DFT results

- pristine anatase TiO2(101), surface Ti atom (bonded to 5 O, and to O of the adsorbate; 0.7 Å below the adsorbate-free surface's top heavy atom) beside intact adsorbed SiMe3(OMe), coverage 0.86 per nm²: r2SCAN ΔSCF on r2SCAN+rVV10 geometries (remark: its lab check passed, but had no case like this; its calibration, in a metal, may not carry over; less sure, as electrons probably drifted into a level that the hole pulls down; less sure for a transition metal in a compound) Ti 2p3/2 core-level binding energy (CLBE, from the surface's pre-adsorption vacuum level, aligned to one measured peak) 463.44 eV
- bare TiSi2 (001) substrate (C54 phase), surface Ti atom (bonded to 8 Si, and to Se of the adsorbate; level with the adsorbate-free surface's top heavy atom) beside intact adsorbed H2Se, coverage 0.64 per nm²: PBEsol ΔSCF on r2SCAN+rVV10 geometries (remark: its lab check passed, but had no case like this; the thin slab distorts; the surface is metastable, as it has a lower form; its calibration, in a metal, may not carry over; at best metastable, as a reacted form is lower) Ti 2p3/2 core-level binding energy relative to E_F (calibrated against one experimental peak) 453.80 eV
- bare TiN(100) surface, surface Ti atom (bonded to 5 N, and to C of the adsorbate; 0.2 Å above the adsorbate-free surface's top heavy atom) beside the adsorbed product of the step AlMe2Cl → AlMeCl* + Me*, coverage 0.86 per nm²: PBEsol ΔSCF on r2SCAN+rVV10 geometries (remark: its lab check passed, but had no case like this; the program warned about the relaxation's electronic state; its calibration, in a metal, may not carry over; the product may have lower forms) Ti 2p3/2 core-level binding energy relative to E_F (calibrated against one experimental peak) 455.04 eV